diamond cubic Si (Fd-3m), Ge on Si's site next to interstitial Co, charge +1, spin 1, about C2v symmetry, nucleus: Si with 4 Si at 2.36 to 2.39 Å and 1 Co at 2.73 Å, 2.73 Å from the atom with the most spin by PBEsol on HSE06 geometries -> net spin on the atom (in its Voronoi cell) 0.008 electrons
4H-SiC, pair made of a carbon vacancy defect and a silicon vacancy defect (VC–VSi), 4H polytype, charge -1, spin 1/2, on the quasi-cubic site of C and the quasi-cubic site of Si, about Cs symmetry, nucleus: Si with 4 C at 1.78 to 1.91 Å, 3.69 Å from the atom with the most spin, mean of 2 alike by PBEsol on HSE06 geometries (remark: a mean over unlike nuclei or directions) -> net spin on the atom (in its Voronoi cell) 0.001 electrons